MgRuIrO6 [P-31c], at 300 K by r2SCAN meta-GGA (remark: metallic, and in good metals electrons carry most of the heat; the lattice part leaves out scattering by electrons, so may be too high) → κ_L along a 20 W/m-K, lattice thermal conductivity along [010] 20 W/m-K, c-axis lattice thermal conductivity 20 W/m-K
MgBeSn2P4 [#82], temp. 600 K by r2SCAN meta-GGA → lattice heat conductivity 9.2 W/m-K, monoisotopic lattice thermal conductivity 9.5 W/m-K, lattice thermal conductivity at a grain size of 100 nm 4.5 W/m-K, lattice heat diffusivity 5.1 mm²/s, isochoric heat capacity per unit volume 1.78 MJ/(m³ K), heat-capacity-weighted phonon–phonon linewidth in per cent of frequency 1.3